Ca2Ag3RuO6 [C2/m] by r2SCAN shifted to the HSE06 gap -> calculated onset above band gap 0.07 eV, onset of direct absorption at 10 per μm 2.59 eV, direct absorption at 589 nm 1.6 per μm, efficiency of an ideal solar cell 0.5 μm thick by direct absorption 20.8 %
C12H18N2O3S [P-1] by r2SCAN+rVV10 -> mean Bader basin volume (C) 9.4 Å³, mean Bader basin volume (H) 5.9 Å³, mean Bader basin volume (O) 18.1 Å³, mean Bader basin volume (N) 15.2 Å³, mean Bader basin volume (S) 5.6 Å³
NaPb2IrO6 [R3] by DFT-r2SCAN -> states at the Fermi level per eV per atom of its element (Pb 6s) 0.057, states at the Fermi level per eV per atom of its element (Pb 6p) 0.056, states at the Fermi level per eV per atom of its element (Ir 5d) 0.99, states at the Fermi level per eV per atom of its element (O 2p) 0.17
K2PbHgF6 [P4mm] by DFT-r2SCAN -> energy above hull 75 meV/atom, cohesive energy 3.40 eV/atom, density 5.00 g/cm³, formation energy with spin-orbit coupling -2.339 eV/atom
Nb3AlB4 [Pmmm] by DFT-r2SCAN -> colour CIELAB (L*) 77, colour CIELAB (a*) 1, colour CIELAB (b*) -3, colour CIELAB (C*) 3
Ti2PdAuAl2 [P-6m2] by DFT-r2SCAN -> states at Fermi level with spin-orbit coupling 0.44 per eV per atom
NbAu3Zn2 [P4/mmm] by DFT-r2SCAN -> permittivity at 633 nm (ε1) -4.7, permittivity at 633 nm (ε2) 14
Ta3Mo2Rh [Cmmm] by DFT-r2SCAN -> mean interband ε2 from 800 to 2500 nm 45
TlAmBr3 [Cmcm] by r2SCAN+rVV10 -> electron effective mass 0.39 m_e
UZrRh6 [P4/mmm] by DFT-r2SCAN -> formation energy -0.76 eV/atom
CrSn3Se6 [R3] by r2SCAN+rVV10 -> calculated band gap 0.00 eV
CaGeSeO6 [P312] by DFT-r2SCAN -> gap slope with pressure 44.2 meV/GPa, calculated gap slope with log volume -5.21 eV, calculated least direct gap slope with log volume -5.78 eV, hydrostatic bulk modulus 118 GPa